Calculated properties

Within r2SCAN+rVV10, TiO2 in the anatase structure with 1 interstitial Be accompanying 1 Be-for-Ti substitution per 16 formula units (stress-free P1 structure, lowest-energy arrangement identified) (remark: not checked against measurements) is found to have a share of O in the valence band edge of 0.96, a share of Ti in the conduction band edge of 0.95 and a share of O in the conduction band edge of 0.05.
Within r2SCAN+rVV10, rutile TiO2 ((100) film at -3% biaxial strain, space group Pnnm) (remark: not checked against measurements) is found to have a share of O in the valence band edge of 0.92, a share of Ti in the valence band edge of 0.08, a share of Ti in the conduction band edge of 0.95 and a share of O in the conduction band edge of 0.05.